Computed values

Zn2ScSbO6 (R3) was studied in r2SCAN, where its ∂Eg/∂p equals 34.6 meV/GPa, its computed dE_g/d ln V equals -6.48 eV, its computed rate of change of the minimum vertical gap with the natural logarithm of volume equals -6.46 eV and its bulk modulus equals 187 GPa.